Calculated properties

single As vacancy near where Al2O3 meets the In-terminated (001) face of InAs, 2.0 Å into the InAs from interface 1, the upper cation-terminated (001) face of InAs against Al2O3, at a site bonded to 4 In, Fermi level at the VBM of InAs, against grey As by r²SCAN (remark: one site in one model; includes a wider rearrangement of the stack; the defect moves or rebonds away from this site; not converged with the cell's size; not checked against measurements) → formation energy (charge +2) 1.12 eV
atomic H on H-precovered Ir(211) (5.5 H/nm²), surface cell area 1.09 nm² by RPBE//rev-vdW-DF2 (remark: the same calculation in rev-vdW-DF2 missed its lab check on clean surfaces) → formation energy (against H2(g)) -0.28 eV, change in adsorption energy from the clean surface (positive if weaker) 0.37 eV
Al(N(CH3)2)Cl adsorbed on Al-terminated D023-ZrAl3(110) by RPBE//rev-vdW-DF2 (remark: the same calculation in rev-vdW-DF2 missed its lab check) → formation energy (against Al(s), CH4(g), NH3(g), HCl(g) and H2(g)) -0.06 eV
N on O's site near the interface of amorphous HfO2 on amorphous InGaZn4O7, 1.7 Å into the amorphous HfO2 from interface 2, at a site bonded to 3 Hf, Fermi level at the VBM of amorphous InGaZn4O7, against N2 molecules and O2 molecules by HISS (remark: one site in one model; includes a wider rearrangement of the stack; not checked against measurements) → formation energy (charge -1) 7.80 eV
TiCpCl2 adsorbed on Si/Ti-terminated Ti5Si3(0001) by optB88-vdW//rev-vdW-DF2 (remark: the same calculation in rev-vdW-DF2 missed its lab check; the program warned about an electronic state; an adsorbate's ring lies on the surface, and has nearly left its metal) → formation energy (against Ti(s), CH4(g), HCl(g) and H2(g)) -1.25 eV
SiH2CH3 adsorbate on the CoSi(100) slab with mixed Co–Si termination and a pre-existing adlayer of 4.3 PF3 units per nm², surface cell area 1.17 nm² by optB88-vdW//rev-vdW-DF2 (remark: the same calculation in rev-vdW-DF2 missed its lab check on clean surfaces) → formation energy (against CH4(g), SiH4(g) and H2(g)) -0.52 eV, change in adsorption energy from the clean surface (positive if weaker) 0.34 eV
CH3CHOH adsorbed on Ru(0001) precovered with 11.8 F per nm², 1.02 nm² cell by RPBE//rev-vdW-DF2 (remark: the same calculation in rev-vdW-DF2 missed its lab check on clean surfaces; includes a transfer of charge that depends on the cell, and is probably overstated) → formation energy (against CH4(g), H2O(g) and H2(g)) 1.32 eV
RuSi (Pm-3m), neutral Ru vacancy by RPBE on r2SCAN geometries (remark: not checked against measurements) → formation energy (against bulk Ru) 1.86 eV